According to DFT-PBEsol, Bi$_{4}$PtPd$_{3}$Sc$_{4}$ in P$\bar{4}$3m (lattice parameters set to Gd$_{4}$Pd$_{3}$PtBi$_{4}$ values) (remark: without LO-TO splitting) has a top zone-centre optical mode of 181 1/cm.
According to DFT-r2SCAN, Sr$_{2}$SF$_{2}$ in P$\bar{3}$m1 (remark: doubtful) has a direction-averaged hole mass m$_{h}$ (harmonic mean) of 1.542 m_0.
At the PET-OMat-S+D3(BJ) (machine-learned potential) level, MgCd2Se3 in P3m1 shows an atomic volume of 27.7 Å^3/atom.
At the DFT-PBEsol level, Ni$_{5}$Ti in Cmmm (uniaxial strain ∥ [001]: -1%) shows an atomic volume of 10.9 Å^3/atom.
At the GW (G0W0@r²SCAN) level, MnCaBrCl$_{5}$ in P1 shows a calculated E$_{g}$ of 3.13 eV.
At the DFT (LDA) level, Al$_{2}$InSc$_{2}$N$_{5}$ in C2/m shows a direction-averaged hole mass m$_{h}$ (harmonic mean) of 0.592 m_0.
According to r²SCAN+rVV10, Cs$_{4}$FrHBr$_{4}$ in I4/m (uniaxial strain ∥ [100]: +1.5%) has an atomic volume of 45.3 Å^3/atom.
According to DFT-r2SCAN, CdAsP in I2$_{1}$2$_{1}$2$_{1}$ has an atomic volume of 23.9 Å^3/atom.
At the vdW-DF-cx level, Lu2PdAg in P4/mmm shows a lowest zone-center optical phonon frequency (negative if imaginary) of 74.18 1/cm.
At the DFT-HSE06 level, Cu$_{2}$ZnMg$_{3}$Sr$_{6}$ in Cmmm shows a bulk modulus B$_{0}$ of 22 GPa.
At the DFT-PBEsol level, Rb2VMnF6 in Fm-3m shows a lowest zone-center optical phonon frequency (negative if imaginary) of 85.80 1/cm.
At the PET-OMAD-S (machine-learned potential) level, Ga2Al2As3P in R3m shows an atomic volume of 22.2 Å^3/atom.